Simulation summary

PBEsol on r²SCAN geometries gives the mean line of the regular N atoms inside the electrode in a stack of orthorhombic Hf0.5Zr0.5O2 between TiN(111) electrodes (remark: one small model of the interface) a SD of the initial-state N 1s CLS over atomic sites of 0.02 eV. PBEsol on r²SCAN geometries predicts that the mean line of the regular N atoms inside the electrode in a stack of TiN(001)/m-HfO$_2$(010)/TiN(001) (+7.5 O/nm²) (remark: one small model of the interface) has a SD of the initial-state N 1s CLS over atomic sites of 0.08 eV.